Simulation summary

Ta2ReN2 (space group I4/mmm) by DFT-r2SCAN -> E$_{compound}$ − E$_{competing}$ phases 87 meV per atom
marcasite LiO2 (space group Pnnm), metal: Li, start: crystal by r²SCAN+rVV10 -> reduction potential vs. Li 3.15 V, first-step Li uptake capacity 688 mAh/g, oxidative stability limit versus lithium 3.11 V, first-step Li extraction capacity 688 mAh/g
RbNaPtP$_2$ (space group Cmcm, no. 63) by DFT-PBE -> formation energy from the elements -0.54 eV atom⁻¹
CoMnS$_2$ (space group Pmc2$_1$, no. 26), transition: Curie by r²SCAN linear response -> θ$_{CW}$ (linear response) -991 K
Fe$_2$MnSi (space group Fm-3m, no. 225) by DFT-PBE -> E$_{compound}$ − E$_{competing}$ phases -2 meV per atom, energy of cohesion 4.91 eV atom⁻¹, D(E$_F$) 0.78 per eV per atom
strontium mononitride (space group C2/m, no. 12) by DFT-HSE06 -> theoretical direct band gap 1.14 eV
KInSnS$_4$ (space group P2/m, no. 10) by DFT-PBE -> cell volume per atom 27.7 Å3/atom
LiBa2AlSn2 (space group P-4m2) by DFT-PBE -> cell volume per atom 31.4 Å3/atom
CaBiO$_2$Cl (space group Pnma, no. 62), ISPIN = 1 by r²SCAN+rVV10 -> crystal density 5.30 g/cm³, energy of cohesion 4.60 eV atom⁻¹
CsK$_2$Bi (space group Fm-3m, no. 225) by DFT-r2SCAN -> formation energy from the elements -0.53 eV atom⁻¹
CsRbHgCl$_4$ (space group Ama2, no. 40) by DFT-r2SCAN -> theoretical energy band gap 3.58 eV
ZnAl2S4 (space group Fd-3m) by DFT-HSE06 -> theoretical energy band gap 3.47 eV; vs experimental value: band gap 3.42 eV (spinel)
ordered Cs$_{0.5}$Rb$_{0.5}$AuCl$_3$ (space group I-4m2, no. 119) by r²SCAN+rVV10 -> cell volume per atom 28.5 Å3/atom
NaYSe$_2$ (space group R-3m, no. 166) by DFT-r2SCAN -> formation energy from the elements -2.00 eV atom⁻¹
Cs2LiCeBr6 (space group Fm-3m) by DFT-r2SCAN -> crystal density 4.14 g/cm³, E$_{compound}$ − E$_{competing}$ phases -2 meV per atom, energy of cohesion 3.58 eV atom⁻¹
Y$_2$MnCrO$_7$ (space group Imma, no. 74) by DFT-HSE06 -> cell volume per atom 11.0 Å3/atom
LiH$_5$TeO$_6$ (space group P1, no. 1), ISPIN = 1 by r²SCAN+rVV10 -> formation energy from the elements -1.24 eV atom⁻¹
AsO2 (space group C2/c) by r²SCANh -> magnetization M 0.00 μ_B/atom
Cs$_4$BaMnTe$_4$ (space group I-4, no. 82) by DFT-PBE -> maximum local magnetic moment 4.26 μ_B, J$_s$ 0.00 T, energy of the lowest non-ferromagnetic order relative to the ferromagnetic state -1 meV per magnetic atom
Mn$_2$Ni$_6$H (space group Fm-3m, no. 225), transition: Curie by r²SCAN linear response, Monte Carlo -> T$_C$ from linear-response J$_{ij}$ 1450 K
LuCoSi$_2$ (space group Cmcm, no. 63) by DFT-r2SCAN -> crystal density 8.03 g/cm³, E$_{compound}$ − E$_{competing}$ phases 58 meV per atom, energy of cohesion 5.26 eV atom⁻¹, D(E$_F$) 0.29 per eV per atom
Lu$_3$GeB (space group Pm-3m, no. 221) by DFT-r2SCAN -> shear modulus of elasticity 65 GPa, Young's modulus of elasticity 152 GPa
YIrPtSi$_2$ (space group P4/nmm, no. 129) by DFT-r2SCAN -> shear modulus of elasticity 82 GPa, Young's modulus of elasticity 213 GPa
K$_2$Cu$_8$S$_7$ (space group P3m1, no. 156) by DFT-r2SCAN -> formation energy from the elements -0.49 eV atom⁻¹